Simulation summary

* surface reaction *HF → *F + *H on the Mo(110) surface already carrying 10.7 fluorine atoms per nm², slab cell with a surface area of 1.12 nm²: harmonic transition-state theory on rev-vdW-DF2 (remark: this method missed its lab check on clean surfaces' barriers; the layer has a lower arrangement that the search missed; the layer rearranges into a higher form than its reference, and a lower one may exist; any barrier to entering the layer is left out) log10(reaction probability per collision from the gas) at 300 °C, site blocking by the layer ignored -1.3
* GaN(10-10) with Ga-NH2 and N-H surface groups, one on each top Ga and N atom, reaction N-GaMe2* + NH3 → N-GaMe(NH2)* + CH4 (co-reactant's ligand exchange; following N-H* + GaMe3 → N-GaMe2* + CH4; the grafted Ga is bonded to one N and one NH2 of the surface), in-plane supercell area 0.99 nm²: HSE06-D3(BJ)//r2SCAN+rVV10 (remark: not checked against measurements) adsorption energy before reaction, E(adsorbed) − E(separated) -0.48 eV, net reaction energy including product desorption, from separated reactants to separated products -0.04 eV, ΔE_rxn from the separated reactants to the separated products, at the most favourable site found -0.74 eV, E(adsorbed products) − E(separated reactants), before desorption -0.29 eV, desorption energy of the gas-phase product 0.25 eV
* aqueous-phase Si–N bond breaking by H2SO4 in silicon nitride modeled by the SiF3-N(SiH3)2 cluster, associative mechanism, not the lowest pathway located, 3 additional explicit waters, preformed etchant complex at 1 mol/L: ωB97M-V/C-PCM//B3LYP-D4 (remark: this method missed its lab check; rough, as a constrained structure stands in for a saddle; ωB97M-V's Si-N barriers are far below those from measured etch rates) ΔG‡ at 25 °C (maximum rise in G from the reactants or any prior minimum) 50.7 kJ/mol
* α-quartz silica [P3221, no. 154], Cu-on-Si substitution (Cu_Si), charge -1, spin 1, about C2 symmetry, nucleus: Cu with 4 O at 1.81 to 1.82 Å, part of the defect and with the most spin: r2SCAN on HSE06 geometries (remark: transition-metal guests' couplings missed their lab check; the orbital term is left out, and may be large) anisotropic part (A∥ − A_iso)/2 of the ⁶³Cu hyperfine interaction 42.0 MHz